{"formula": "Bi4GeS7", "sg": "Cm, no. 8", "case": "holes", "xc": "r²SCAN + spin-orbit coupling", "remark": "The undoped crystal's own electrons and holes change the coefficient by 10 μV/K or more up to 10¹⁹ per cm³ at 600 K and up to 10²⁰ at 900 K, and the second set's often at heavier doping and lower temperature too. Those values, of which some even have their sign reversed, hang on the gap, and on giving electrons and holes the same relaxation time. r2SCAN usually makes a gap too narrow. HSE06 gives these bands a gap of 0.56 eV", "thermopower S with 1e+18 carriers/cm³ at 300 K [μV K⁻¹]": 598, "thermopower S with 1e+19 carriers/cm³ at 300 K [μV K⁻¹]": 405, "thermopower S with 1e+20 carriers/cm³ at 300 K [μV K⁻¹]": 214, "thermopower S with 1e+21 carriers/cm³ at 300 K [μV K⁻¹]": 62}